Computed values

An O atom (bonded to 2 In, 1 Ga and 1 Zn; 3.43 Å from the defect) at an O vacancy holding one H (charge +1; as H on metal; the missing O was bonded to 1 In, 1 Ga and 1 Zn; nearest metals Zn at 2.0 Å, Ga at 2.0 Å, In at 2.5 Å, Ga at 2.7 Å and Ga at 3.1 Å) in amorphous-phase InGaZnO4 was studied in r2SCAN meta-GGA (remark: not checked against measurements; a learned potential made the glass; without the cell's charged background, about 0.2 eV higher per unit of positive charge; with the core hole its sign may differ), where its initial-state O 1s binding-energy shift (relative to its element's mean in the defect-free film) equals 0.11 eV and its initial-state O 1s binding-energy shift (relative to the same atom without the defect) equals 0.06 eV.